DFT results

Compound, Space group, Method, Remark, Conduction-band effective mass [m_e]
CaAl2TiO6, R-3, DFT-PBEsol, -, 2.33
SnIrTe, P21/c, hybrid DFT (HSE06), -, 0.88
RbLi2PSe2S2, Fmm2, BLYP, -, 0.67
Sn3Se2I2, C2/m, DFT (r2SCAN), -, 0.32
Ag2KSbSe3S, Cm, DFT (r2SCAN), doubtful: it relaxed to a cell whose proportions differ from the given one's by over 8%, 0.20
KNaSe, P4/nmm, PBEsol+SOC, -, 0.24
TiAu3NaS4, P-43m, DFT-PBEsol, doubtful: the gap is so narrow that the bands may be inverted, 0.19
Zn2PbTe3, Imm2, GAM, -, 0.27
Zn3Al2S5Se, R3, DFT (LDA), -, 0.20
YScBi2O8, P2, mTASK, doubtful, 0.51
Cd2Zn3S4Se, R3m, AK13, -, 0.27
K4H3F, I4/mmm, HLE17, -, 0.88
Zn2Pb3Se5, C2/m, DFT (r2SCAN), -, 0.17
IrLiRb2I6, P-3m1, DFT (r2SCAN), -, 0.81
H4MgCdO4, P1, r2SCAN+D3(BJ)-ATM, -, 0.38
Au2GeS3, Cmc21, DFT-PBEsol, -, 0.38
Al2GaYN4, Pmm2, DFT-PBEsol, -, 0.53
Cu2TlCsBr2Cl2, C2, r2SCAN+SOC, -, 0.94
GaBr2I, C2/m, r2SCAN+D3(BJ), -, 0.57
CsLiCdO2, C2/m, DFT-PBEsol, -, 0.33
SrLi2S2, P-3m1, DFT (LDA), -, 0.65
Al2Ga4As5Sb, P3m1, DFT (r2SCAN), -, 0.15
Cu2MgSiS2Te2, C2, DFT (r2SCAN), -, 0.22
Cd2HgS2Se, R3m, DFT (r2SCAN), -, 0.07
GaAlInP3, Cc, DFT (LDA), doubtful, 0.36
Cd2MgSeSTe, Cm, DFT (LDA), -, 0.11
GeSnTeSe, Cm, DFT (LDA), doubtful: the gap is so narrow that the bands may be inverted, 0.16
Ca2Bi2O7, P-1, DFT-PBEsol, -, 0.29
ZnBa2O2ClBr, I4mm, GAM, -, 0.35
LiYPdPb, F-43m, DFT (r2SCAN), doubtful, 0.48
Ag3Cl2At, Imm2, DFT-PBEsol, doubtful: it relaxed to a cell whose proportions differ from the given one's by over 8%, 0.15
AgRbH2Br4, I222, DFT (r2SCAN), -, 0.39